DFT results

The reaction O-H* + Ru(EtCp)2 → O-Ru(EtCp)* + EtCpH (Ru(EtCp)2 = bis(ethylcyclopentadienyl)ruthenium) at a full inhibitor layer of benzoic acid (bound by PhCOOH + OH* → C7H5O2* + H2O; 0.7 per nm²) on methylated amorphous SiO2 with 2.8 Si-CH3/nm² and 1.4 OH/nm² (model of SiOCH) (1.45 nm² periodic slab, gas held at 10 Pa) was studied in transition-state theory on HSE06-D3(BJ)//r2SCAN+rVV10 (remark: not checked against measurements; one patch of a glass that a learned potential made; the separated products may be too high; the slab may have a lower form; with estimated vibrations), where its Arrhenius activation energy of desorption of the gaseous product (250 °C) equals 1.13 eV and its log10 of the rate constant of desorption of the gaseous product in s⁻¹ (250 °C) equals 8.3.